Simulation summary

Formula & System & Theory & Remark & Result \\
\hline
α-cristobalite SiO$_2$(101) with 4.9 single Si-OH groups per nm² & reaction O-H* + ZrCl4 → O-ZrCl3* + HCl (first ligand exchange), slab model with a 1.63 nm² lateral cell & RPBE//r²SCAN+rVV10 & r2SCAN+rVV10 missed its lab check on barriers; a lower path may exist; the saddle may be that of another motion & activation barrier (from the adsorbed state) 0.44 eV; transition-state energy (relative to the separated reactants) 0.63 eV; reverse barrier (from an intermediate) 0.39 eV; overall barrier (largest rise from any state to a later one, desorption included) 0.75 eV \\
a-TiO$_2$ with a surface OH coverage of 4.1 per nm² & reaction O-H* + Ru(dmpd)2 → O-Ru(dmpd)* + Hdmpd (Ru(dmpd)2 = bis(2,4-dimethylpentadienyl)ruthenium), 1.46 nm² of surface per supercell & HSE06-D3(BJ)//r²SCAN+rVV10 & r2SCAN+rVV10 missed its lab check on barriers; one patch of a glass that a learned potential made & activation barrier (from the adsorbed state) 0.80 eV; transition-state energy (relative to the separated reactants) -0.74 eV \\
amorphous WO$_3$ with 4.1 × 10¹⁴ OH/cm² (model of W native oxide) & reaction Ru(EtCp)2 → Ru(EtCp)* + EtCp* (Ru(EtCp)2 = bis(ethylcyclopentadienyl)ruthenium), 1.46 nm² of surface per supercell & r²SCAN+rVV10 & this method missed its lab check on barriers; a higher saddle may lie on the way; one patch of a glass that a learned potential made; the saddle covers only part of the step & activation barrier (from the adsorbed state) 2.71 eV; transition-state energy (relative to the separated reactants) 1.55 eV \\
hydroxylated m-HfO$_2$(001) with 7.6 bridging OH groups per nm² & reaction O-H* + (O)2Hf(NEtMe)2* → (O)3Hf(NEtMe)* + HNEtMe (later ligand exchange; following O-H* + Hf(NEtMe)4 → O-Hf(NEtMe)3* + HNEtMe and then O-H* + O-Hf(NEtMe)3* → (O)2Hf(NEtMe)2* + HNEtMe; the grafted Hf is bonded to three O of the surface), slab model with a 1.06 nm² lateral cell & ωB97M-V//r²SCAN+rVV10 & r2SCAN+rVV10 missed its lab check on barriers; may be largely strain & activation barrier 0.99 eV; reverse barrier (from the adsorbed products) 1.31 eV; overall barrier (largest rise from any state to a later one, desorption included) 1.36 eV \\
pristine TiN(100) & reaction [C2H5O]* + MoF6 → F* + [C2H5O]MoF5 at a full inhibitor layer of ethanol (bound by EtOH → C2H5O* + ½ H2; 6.7 per nm²), 1.78 nm² of surface per supercell & optB88-vdW//r²SCAN+rVV10 & not checked against measurements; from a constrained structure, not a true saddle; its electronic state is in doubt; the adsorbed precursor is ionized, so this holds only at about one per cell & activation barrier (from the adsorbed state) 1.50 eV \\
H-terminated Si(001)-(2×1) except at the reaction site & reaction Br* + H* → HBr(g) (recombinative desorption) at the two atoms of one dimer (Si-Br and Ge-H), slab model with a 2.36 nm² lateral cell & rev-vdW-DF2//r²SCAN+rVV10 & r2SCAN+rVV10 missed its lab check on barriers; no saddle was found & activation barrier 2.45 eV \\
Si(111), with one H on each top Si atom & etch step (*Si)3Si• + COF2(g) → (*Si)3SiF + COF(g) (the dangling bond taking F from COF2), 1.15 nm² cell & HSE06-D3(BJ)//r²SCAN+rVV10 with a ωB97M-V cluster correction & r2SCAN+rVV10 missed its lab check on barriers; a lower path may exist; semilocal DFT tends to lower or remove radicals' barriers & activation barrier (from the adsorbed state) 1.46 eV; transition-state energy (relative to the separated reactants) 1.29 eV; reverse barrier (from the adsorbed products) 1.98 eV; overall barrier (largest rise from any state to a later one, desorption included) 1.46 eV \\
GaSb(110) clean surface & reaction Mg (adatom) + Ga (top layer) → Mg (top layer) + Ga (adatom) (an adatom's exchange into the top layer), slab model with a 1.58 nm² lateral cell & HSE06-D3(BJ)//r²SCAN+rVV10 & not checked against measurements & activation barrier 0.73 eV; reverse barrier 0.59 eV; overall barrier (largest rise from any state to a later one) 0.78 eV \\